We ran r2SCAN on r2SCAN+rVV10 geometries on reacted SiH3Cl (split into SiH2 (on N and Ta), H (on Ta) and Cl (on Ta)) on clean (100) facet of the cubic polymorph of TaN (distorted structure) (coverage = 0.65/nm2) (remark: the thin slab distorts; the surface is metastable, as it has a lower form; other products may be lower) and found that its work function with the adsorbate is 4.02 eV.